First-principles data

Compound & Symmetry & Case & Functional & Remark & Result \\
\hline
LuHf$_2$Zr & Pmm2 & - & DFT (PBEsol) & - & volume 22.9 Å³ per atom \\
TaSnS$_3$Se & P3m1 & - & MACE-MPA-0 (machine-learned potential) & doubtful: it includes the strain energy of another functional's geometry & ΔE$_f$ -0.61 eV atom⁻¹ \\
LaB$_6$ & Pm$\bar{3}$m & at 2 GPa & MACE-MPA-0 (machine-learned potential) & - & frequency of the lowest Γ-point optical mode (negative values denote imaginary frequencies) 166.7 cm⁻¹ \\
ordered Sc$_{0.25}$In$_{0.75}$N & Pm$\bar{3}$m & +2.4% uniaxial strain along [111] & SCAN & - & computed band gap E$_g$ 0.15 eV \\
KRbAu2O4 & Amm2 & - & DFT (PBEsol) & - & lattice parameter c 12.03 Å; mass per unit volume 5.874 g/cm^3; minimum distance from Rb to its nearest neighbors 2.732 Å; maximum first-shell bond length around rubidium 2.912 Å \\
RuCoNi & Cm & - & revTPSS & - & net spin moment 0.66 Bohr magnetons per atom \\
ordered In$_{0.5}$Ga$_{0.5}$AlO$_3$ & R3 & -3.6% biaxial strain in the (10-10) plane & DFT-LDA & doubtful & direction-averaged hole mass m$_h$ (harmonic mean) 1.496 m_e \\
CdI$_2$ & - & 2D sheet & HSE06@PBE & - & valence band maximum below the vacuum level 7.00 eV \\